DFT results

Within r²SCAN shifted to the HSE06 gap, LiSrGdS3 in C2/m is found to have a theoretical onset above band gap of 0.47 eV, an onset of direct absorption at 10 per μm of 3.67 eV, a direct absorption at 589 nm of 0.00 per μm and an efficiency of an ideal solar cell 0.5 μm thick by direct absorption of 3.8 %.
Within r²SCAN+rVV10 shifted to the HSE06 gap, C18H46Cl2N2O2Si2 in P-1 is found to have an onset of direct absorption at 1 per μm of 6.98 eV, a theoretical onset above band gap of 0.39 eV, an onset of direct absorption at 10 per μm of 7.26 eV, a direct absorption at 589 nm of 0.00 per μm and an efficiency of an ideal solar cell 0.5 μm thick by direct absorption of 0.0 %.